First-principles data

| formula | system | functional | remark | electronic energy change of the reaction, ΔE [eV] | reaction free energy ΔG(T = 200 °C, pi = 1 bar for each gas) [eV] | reaction free energy ΔG(T = 300 °C, pi = 1 bar for each gas) [eV] | reaction free energy ΔG(T = 400 °C, pi = 1 bar for each gas) [eV] |
|---|---|---|---|---|---|---|---|
| reaction Ir(EtCp)(cod)(g) + 15 (CH3)2NNH2(g) → Ir(s) + 15 CH3NCH2(g) + 15 HCN(g) + 51/2 H2(g) | cod: 1,5-cyclooctadiene | r2SCAN+rVV10//rev-vdW-DF2 | this method missed its lab check, putting depositions too far uphill | 32.60 | -2.53 | -8.30 | -14.16 |
| reaction MoO2I2(g) + 2/9 (CH3)3CNH2(g) → Mo(s) + 8/9 CO2(g) + 1/9 N2(g) + 2/9 H2O(g) + 2 HI(g) | - | rev-vdW-DF2 | this method missed its lab check, putting depositions too far uphill | 1.95 | 0.49 | 0.24 | -0.01 |
| the reaction Rh(hfac)(CO)2(g) + 15/2 H2O2(g) → Rh(s) + 2 CF2O(g) + 5 CO2(g) + 7 H2O(g) + 2 HF(g) | hfac: hexafluoroacetylacetonate | optB88-vdW//rev-vdW-DF2 | this method missed its lab check, putting depositions too far uphill | -24.32 | -29.60 | -30.63 | -31.64 |
| reaction Ru(CH2CHCHCH2)(CO)3(g) + 4 (CH3)2NNH2(g) → Ru(s) + 4 CH3NCH2(g) + 4 HCN(g) + 3 CO(g) + 7 H2(g) | - | RPBE//rev-vdW-DF2 | this method missed its lab check, putting depositions too far uphill | 7.80 | -3.27 | -5.13 | -7.01 |
| reaction 2 Ni(CH2CHCH2)Cp(g) + SiH4(g) → Ni2Si(s) + 2 CpH(g) + 2 CH3CHCH2(g) | - | rev-vdW-DF2 | this method missed its lab check, putting depositions too far uphill | -3.78 | -4.39 | -4.57 | -4.74 |
| reaction Ti(CH3)2Cp2(g) + 4 SiH3Cl(g) → TiSi2(s) + 2 SiCl2(g) + 6 C2H4(g) + 2 H2(g) | - | RPBE//rev-vdW-DF2 | this method missed its lab check, putting depositions too far uphill | 2.23 | -1.23 | -1.99 | -2.73 |
| the reaction NiCp2(g) + 2 SiH4(g) → NiSi2(s) + 1/2 CpH(g) + 15/4 C2H4(g) | - | r2SCAN+rVV10//rev-vdW-DF2 | this method missed its lab check, putting depositions too far uphill | -2.30 | -2.88 | -3.09 | -3.30 |
| the reaction Co(Me-amd)2(g) + 4 SiH3Cl(g) → CoSi2(s) + HMe-amd(g) + CH3NCNCH3(g) + 2 SiCl2(g) + 1/2 C2H4(g) + 6 H2(g) | HMe-amd: N,N'-dimethylacetamidine, Me-amd: N,N'-dimethylacetamidinate | optB88-vdW//rev-vdW-DF2 | this method missed its lab check, putting depositions too far uphill | 1.67 | -1.86 | -2.52 | -3.18 |